Simulation summary

At the hybrid DFT (HSE06) level, a P substitutional on C adjacent to a Mg substitutional on Si in 4H-carborundum (4H polytype, charge 0, spin 1/2, on the quasi-cubic site of C and the quasi-cubic site of Si, about Cs symmetry, nucleus: Si with 4 C at 1.85 to 1.89 Å, 1.85 Å from the atom with the most spin, mean of 2 alike) (remark: the isotropic part lacks core polarization) shows a ²⁹Si principal hyperfine coupling constant (smallest in magnitude) of 28.9 MHz, a ²⁹Si hyperfine parameter A2 (principal values ordered by magnitude) of 29.6 MHz and a silicon-29 hyperfine interaction along the principal axis of strongest coupling of 30.3 MHz.
At the hybrid DFT (HSE06) level, a Mg substitutional on Si adjacent to a B substitutional on Si in beta-trisilicon tetranitride (charge -2, spin 1/2, about Cs symmetry, nucleus: Si with 4 N at 1.72 to 1.74 Å, 3.36 Å from the atom with the most spin, mean of 2 alike) (remark: the isotropic part lacks core polarization) shows a ²⁹Si principal hyperfine coupling constant (smallest in magnitude) of 0.88 MHz, a ²⁹Si hyperfine parameter A2 (principal values ordered by magnitude) of 2.29 MHz and a silicon-29 hyperfine interaction along the principal axis of strongest coupling of 2.37 MHz.
At the hybrid DFT (HSE06) level, Mn in an interstitial position adjacent to an Au substitutional in diamond cubic elemental silicon in Fd-3m (charge -1, spin 5/2, about C3v symmetry, nucleus: Si with 3 Si at 2.33 to 2.39 Å, 1 Au at 2.43 Å and 1 Mn at 2.76 Å, 2.76 Å from the atom with the most spin, mean of 3 alike) (remark: sensitive to the k-mesh; rough, as it's sensitive to the k-mesh; the isotropic part lacks core polarization) shows a ²⁹Si principal hyperfine coupling constant (smallest in magnitude) of -4.79 MHz, a ²⁹Si hyperfine parameter A2 (principal values ordered by magnitude) of -5.33 MHz and a silicon-29 hyperfine interaction along the principal axis of strongest coupling of -8.79 MHz.
According to hybrid DFT (HSE06), a Zr substitutional on Si adjacent to an Al substitutional on Si in alpha-quartz silicon(IV) oxide (charge 0, spin 1/2, about C1 symmetry, nucleus: Si with 4 O at 1.60 to 1.62 Å, 5.45 Å from the atom with the most spin) (remark: HSE06, which gave the structure, may spread the hole too far; the isotropic part lacks core polarization) has a ²⁹Si principal hyperfine coupling constant (smallest in magnitude) of 0.19 MHz, a ²⁹Si hyperfine parameter A2 (principal values ordered by magnitude) of 0.80 MHz and a silicon-29 hyperfine interaction along the principal axis of strongest coupling of 0.84 MHz.